r²SCAN predicts that a Fe_Ga-H_i pair in β-gallia (space group C2/m) (energetically preferred configuration in each charge state) (remark: not checked against measurements) has a (0/+) defect level above the top of the valence band of 2.54 eV, a pressure coefficient of ε(+1/0) − EV of 10 meV/GPa and a d(EC − ET)/dp, +1/0 level of 35 meV/GPa.
HSE06 + one-dimensional multiphonon theory gives the point defect Ta_Hf in ordered Hf0.5Zr0.5O2 (space group Pc) (net magnetization 1 μB (q = -2), 0 μB (q = -3)) (remark: one charge is never the lowest (negative U); the carrier changes its orbital on the way; from an extrapolated curve; such values missed their lab check badly, and real capture can be far faster) a direct non-radiative multiphonon capture cross-section for electrons at 300 K, defect initially in charge state -2 of 4e-19 cm², a direct non-radiative multiphonon capture cross-section for electrons at 150 K, defect initially in charge state -2 of 6e-22 cm², a direct non-radiative multiphonon capture cross-section for electrons at 450 K, defect initially in charge state -2 of 6.1e-18 cm², an electron capture coefficient Cn at 300 K by direct multiphonon capture, initial charge state -2 of 3.4e-12 cm³/s and an activation energy of the electron capture cross-section near 300 K, charge state -2 of 0.20 eV.
r²SCAN+rVV10 predicts that palladium cluster (n = 3) on a bare GaAs(110) substrate (minimum-energy configuration found, non-reacted with the surface) (remark: this method missed its lab check; an atom lies within the surface; a much lower form may have been missed; rests on an intact structure that is metastable against reacting with the surface; the heaped form may be barely stable, or a saddle; the flat form isn't level) has an Eb/n relative to isolated adatoms (positive = attractive) of -0.05 eV, a detachment energy of one atom to an isolated adatom of 0.07 eV and an average energy per atom needed to remove all atoms of the cluster from the surface to vacuum as free atoms of 3.88 eV.
RPBE ΔSCF on r²SCAN+rVV10 geometries gives a C atom (in CH3; bonded to 3 H, and to 2 Cu of the surface) of the adsorbed product of the step AlMe3 → AlMe2* + Me* on clean Cu(100) (surface concentration Γ = 0.99 nm⁻²) (remark: its lab check passed, but had no case like this; the product may have lower forms) a C 1s core-level binding energy relative to EF (calibrated against one experimental peak) of 283.39 eV.